DFT results

Q: What does LAK on r2SCAN geometries give for an O atom (bonded to 3 Ga; 3.63 Å from the defect) at interstitial H (charge +1; as a hydroxyl; nearest metals Ga at 2.4 Å, Zn at 2.4 Å, Ga at 2.6 Å, Ga at 3.1 Å and Ga at 3.3 Å) in gallium zinc oxide (amorphous, 2 Ga per 1 Zn) (remark: such values missed their lab check; a learned potential made the glass)?
A: The electric quadrupole coupling constant C_Q of the O-17 nucleus is 5.08 MHz.

Task: estimate the HSE06 ΔSCF on r2SCAN+rVV10 geometries result for an O atom (in a molecule with no bond to the surface; bonded to H and C; accepting 2 H bonds from O, donating an H bond to O) of intact adsorbed BuOH on hydroxylated α-Al2O3(0001) termination with 15.3 μ-OH/nm² (coverage 0.73 × 10¹⁴ cm⁻²).
Answer: O 1s core ionization energy (relative to the vacuum level of the surface with no adsorbate, calibrated using one experimental peak) 536.69 eV and O 1s relative binding energy (substrate line set to zero) 2.53 eV